Computed values

Within PBEsol ΔSCF on r²SCAN+rVV10 geometries, a surface Si atom (bonded to 3 Si, and to Mn of the adsorbate; 0.1 Å above the adsorbate-free surface's top heavy atom) beside the adsorbed product of the step Si-H* + Mn(EtCp)2 → Si-Mn(EtCp)* + EtCpH on H-terminated Si(100)-(2×1) (one H per dimer atom) (coverage 0.85 × 10¹⁴ cm⁻²) (remark: its lab check passed, but had no case like this; the product may have lower forms) is found to have a core-level Si 2p3/2 binding energy (from the vacuum level of the adsorbate-free surface, calibrated to one measured line) of 103.72 eV and a core-level Si 2p3/2 binding-energy shift (relative to the substrate's own line) of -0.27 eV. Within PBEsol ΔSCF on r²SCAN+rVV10 geometries, a Si atom (in SiH3; bonded to 3 H, and to Si of the surface) of reacted Si2H6 (split into SiH3 (on Si) and H4OSi (with OH from the slab, with no bond to the surface)) on Si₀.₅Ge₀.₅(100) passivated with OH on the Si end and H on the Ge end of every dimer, switching sides from one dimer to the next in the row (coverage 0.82 × 10¹⁴ cm⁻²) (remark: its lab check passed, but had no case like this; one random arrangement of the alloy; other products may be lower) is found to have a core-level Si 2p3/2 binding energy (from the vacuum level of the adsorbate-free surface, calibrated to one measured line) of 104.46 eV and a core-level Si 2p3/2 binding-energy shift (relative to the substrate's own line) of 0.70 eV. Within HSE06 ΔSCF on r²SCAN+rVV10 geometries, a Si atom (in a molecule with no bond to the surface; bonded to 2 N and 2 C) of intact adsorbed SiMe2(NMe2)2 on a-Si₃N₄ with 4.3 NH₂ sites and 4.3 NH sites per nm² of surface (coverage 0.86 × 10¹⁴ cm⁻²) (remark: its lab check passed, but had no case like this; one small patch, and a learned potential made the glass; the surface is metastable, as it has a lower form) is found to have a core-level Si 2p3/2 binding energy (from the vacuum level of the adsorbate-free surface, calibrated to one measured line) of 105.39 eV and a core-level Si 2p3/2 binding-energy shift (relative to the substrate's own line) of 0.13 eV. Within PBEsol ΔSCF on r²SCAN+rVV10 geometries, a surface Si atom (bonded to 4 Ni and Si, and to C of the adsorbate; 0.2 Å above the adsorbate-free surface's top heavy atom; one of 2 alike) beside intact adsorbed dicobalt hexacarbonyl tert-butylacetylene on clean (010)-oriented NiSi surface (Pnma convention, b shorter than a and c) (coverage 0.44 × 10¹⁴ cm⁻²) (remark: its lab check passed, but had no case like this; the thin slab distorts; the surface is metastable, as it has a lower form; partly dissociated, with a bond stretched by over 18%; a bond of the surface opens) is found to have a core-level Si 2p3/2 binding energy (from the Fermi level, calibrated to one measured line) of 99.56 eV and a core-level Si 2p3/2 binding-energy shift (relative to the substrate's own line) of -0.20 eV.